HfAl2SrO6 [Imm2], -1.5% [100] uniaxial strain | DFT (PBE) | lattice parameter along the a axis 5.304 angstrom | lattice constant b 7.562 angstrom | c-axis length 5.276 angstrom | mass per unit volume 6.530 g/cm^3 | average nearest-neighbor distance ⟨dNN⟩ 1.973 angstrom | minimum first-shell distance around Sr 2.316 angstrom
TiZrLaKO6 [P2/m], P = 4.5 GPa | DFT (PBE) | lattice parameter along the a axis 5.559 angstrom | lattice constant b 4.041 angstrom | c-axis length 5.751 angstrom | mass per unit volume 5.310 g/cm^3 | average nearest-neighbor distance ⟨dNN⟩ 2.114 angstrom | minimum first-shell distance around Zr 2.020 angstrom